tetragonal Y2CuAl (P4/mmm, no. 123) by DFT-r2SCAN -> shortest Y–Cu distance 3.01 Å, shortest Y–Al distance 3.14 Å
orthorhombic BaSn3Te4 (Cmmm, no. 65) by r2SCAN+rVV10 -> average volume of barium atoms by Bader partitioning 27.9 Å^3, average volume of tin atoms by Bader partitioning 27.1 Å^3, average volume of tellurium atoms by Bader partitioning 42.3 Å^3
orthorhombic AgCuSnSe4 (Imma, no. 74) by DFT-r2SCAN -> D(EF) with spin-orbit interaction 0.49 per eV per atom
orthorhombic BaBi2Se4 (Cmcm, no. 63) by r2SCAN+rVV10 -> energy spacing of the two uppermost valence bands 0.08 eV
monoclinic Ba3Ga4Ge2 (C2/m, no. 12) by DFT-r2SCAN -> colour parameter L* 71, CIELAB red-green coordinate a* 3, yellowness (b*) 3, CIELAB chroma C* 4
1T-TiTe2 by r2SCAN+rVV10 -> maximum ρλ over the transport axes 62.9 ×10⁻¹⁶ Ω m²
orthorhombic K2NiVSe4 (Fddd, no. 70) by r2SCAN+rVV10 -> Se 4p electron count per atom (filled states) 4.7, centroid of the occupied Se 4p PDOS (E_VBM = 0) -2.94 eV
Ba2MgSb2 (Cmc21) by r2SCAN+rVV10 -> m*_DOS (electrons) 0.46 m_0, effective density of states at the conduction band edge at 300 K 7.9e+18 cm⁻³, CB1–CB2 separation 0.74 eV, hole effective mass 0.60 m_0, valence-band density-of-states effective mass 0.61 m_0, hole effective density of states (Nv) at 300 K 1.2e+19 cm⁻³
orthorhombic BaPt2Ga3 (Cmcm, no. 63) by DFT-r2SCAN -> main component Vzz of the EFG tensor at Ba -10.7 ×10²¹ V/m², Ba quadrupolar asymmetry parameter ηQ 0.38, Ba quadrupolar coupling constant CQ (absolute value) 61.1 MHz, highest-frequency Ba NQR line 31.3 MHz
Y2PdAgGa4 (Amm2) by DFT-r2SCAN -> maximum ρλ over the transport axes 34.7 ×10⁻¹⁶ Ω m²
tetragonal Y4TiCo5 (P4/mmm, no. 123) by DFT-r2SCAN -> minimum Co–Co interatomic distance 2.66 Å, shortest Ti–Co distance 2.68 Å, shortest Y–Co distance 2.87 Å
Cd3ZnTe4 (I-42m) by r2SCAN+rVV10 -> mh* (ab plane) 0.57 m_0, effective hole mass along the crystallographic c axis 0.55 m_0